Calculated properties

Within r²SCAN on HSE06 geometries, the silicon self-interstitial in c-silicon (charge +1, spin 1/2, about C3v symmetry, nucleus: Si with 4 Si at 2.35 to 2.37 Å, 4.49 Å from the atom with the most spin, mean of 3 alike) (remark: this charge is never the stable one) is found to have a net spin on the atom (in its Voronoi cell) of 0.026 electrons.
A carbon vacancy adjacent to substitutional titanium on the silicon site in 4H-silicon carbide [P63mc, hexagonal] (4H polytype, charge -1, spin 1/2, on the hexagonal site of C and the quasi-cubic site of Si, about Cs symmetry, nucleus: Si with 4 C at 1.88 to 1.89 Å, 5.18 Å from the atom with the most spin, mean of 2 alike) was studied in PBEsol on HSE06 geometries, where its net spin on the atom (in its Voronoi cell) equals 0.020 electrons.
Substitutional molybdenum on the hafnium site in monoclinic hafnia [P21/c, monoclinic] (charge -3, spin 1/2, about C1 symmetry, nucleus: Hf with 7 O at 1.99 to 2.29 Å, 3.89 Å from the atom with the most spin) was studied in DD-PBE0 on HSE06 geometries (remark: this charge is never the stable one), where its net spin on the atom (in its Voronoi cell) equals 0.002 electrons.